First-principles data

CpRu(CO)2(C2H5)(ads) → CpRu(CO)2(C2H4)(ads) + H(ads) on Ru(10-15) at a NH precoverage of 8.9 nm⁻², lateral cell area: 1.69 nm² | RPBE//rev-vdW-DF2 (remark: it binds differently on the clean surface) | energy of the transition state less that on the clean surface, both relative to the gas 1.77 eV
the reaction CH3CH2I* → CH2CH2I* + H* on Rh(111) precovered with 1.9 (MeCp) per nm², 1.57 nm² cell | RPBE//rev-vdW-DF2 (remark: only an estimate, as no saddle converged; a reactant or product has no intact minimum; the clean surface's cell may differ in width; further bonds break past the saddle) | energy of the transition state less that on the clean surface, both relative to the gas 1.51 eV